Formula & Symmetry & System & Theory & Result \\
\hline
Mg$_3$La$_4$Ag & P4/mmm & Pd-for-Ag substitution (Pd$_\text{Ag}$), site fraction 1/4 & HSE06 & density of states within about 0.4 eV of the Fermi level 0.785 states/eV per atom \\
BaCaTiSe$_4$ & P2$_1$/m & - & PBEsol & energy of formation -1.60 eV per atom \\
MgLaPtGe$_2$ & I-4m2 & - & PBEsol & density of states within about 0.4 eV of the Fermi level 0.255 states/eV per atom \\
MgLu$_2$TiO$_6$ & P2$_1$/c & - & SevenNet-l3i5 (machine-learned potential) & lowest optical phonon at the zone centre (negative if imaginary) 64.09 cm⁻¹ \\
Mn5B2Ge & Fmmm & S substituting for B, 1 in 8 & r2SCAN+rVV10 & density of states within about 0.4 eV of the Fermi level 0.541 states/eV per atom; largest spin moment on one atom 2.918 μB \\
MgLaPdSi$_2$ & I-4m2 & - & PBEsol & elastic constant C33 181.9 GPa; elastic constant C44 81.17 GPa; Poisson's ratio (Hill average) 0.240; longitudinal speed of sound in a polycrystal 5.722 km/s; transverse speed of sound in a polycrystal 3.349 km/s; elastic Debye temperature 415.7 K \\
La$_2$Ni$_3$RhGe$_4$ & C222 & As-for-Ge substitution (As$_\text{Ge}$) (site 1 of 3), site fraction 1/12 & r2SCAN & density of states within about 0.4 eV of the Fermi level 0.594 states/eV per atom \\
Ba3SrNb2O9 & P-3m1 & Au substituting for Nb, 1 in 4 & LDA & calculated widest gap near the Fermi level 2.114 eV; calculated gap between filled and empty levels 2.114 eV \\